Q: What does r2SCAN give for rock-salt YbP?
A: The real part of the dielectric function at 633 nm is 0.80 and the optical dielectric constant (imaginary part, 633 nm) is 6.1.